Simulation summary

Cd3HgTe4 [#121], Te self-interstitial (Te_i); r²SCAN+rVV10 with HSE06 band edges; unpaired electrons (charge +2) 0.00; unpaired electrons (charge +1) 1; unpaired electrons (charge 0) 0.00
MgHgSi2P4 [I-4], O on P's site; r²SCAN with HSE06 band edges (remark: further charges may be stable); zero phonon line (hole capture at charge -1) 1.27 eV; relaxation energy (hole capture at charge -1) 0.74 eV; mean phonon energy (hole capture at charge -1) 12 meV; classical barrier to nonradiative capture (hole capture at charge -1) 0.09 eV; emission peak if radiative (hole capture at charge -1) 0.53 eV; emission width at 300 K (hole capture at charge -1) 0.47 eV
Y0.125Bi0.875VO4 [I41/amd], random alloy; DFT-r2SCAN; volume 14.2 Å³ per atom
Ag3RbS2 [#12]; DFT-r2SCAN; nearest neighbours (Ag–S) 2.46 Å; nearest neighbours (Rb–S) 3.39 Å
HMgN [#175], H self-interstitial (H_i); r²SCAN with HSE06 band edges; transition level above valence band (+1/-1) 2.85 eV; transition level below conduction band (+1/-1) 0.66 eV
BaSe4SnSr [#40], (110) surface, outermost layer Se, subsurface Se and Se, from the bulk band edges; r²SCAN+rVV10; electron affinity 3.85 eV
Al3Ru2 [#139], (101) surface, outermost layer half a plane of Al, subsurface Al and Ru; DFT-r2SCAN; outer atoms move out from slab middle (Al) -0.32 Å
CaF8In2 [#12], Sn atom occupying an In lattice site (SnIn); r²SCAN with HSE06 band edges; transition level above valence band (+1/-1) 5.46 eV; transition level below conduction band (+1/-1) 1.44 eV
GeSi3Y4 [#25], (010) surface, outermost layer Y2GeSi, subsurface Y2Si2; DFT-r2SCAN; work function 3.76 eV
MgO5Se2 [#60], (010) surface, outermost layer Mg, subsurface 3 O, 2 Se, 2 O, 2 O, 2 Se, 3 O, Mg and Mg, from the bulk band edges; DFT-r2SCAN; electron affinity 3.34 eV
CoPO3F·3H2O [P-1], (010) surface, ending in H over H and F, from the bulk band edges; r²SCAN+U+rVV10; electron affinity 2.20 eV
Sc6AsS4 [Cmcm], (130) surface, ending in half a plane of ScAs over Sc; DFT-r2SCAN; outer atoms move out from slab middle (As) 0.01 Å; outer atoms move out from slab middle (Sc) -0.28 Å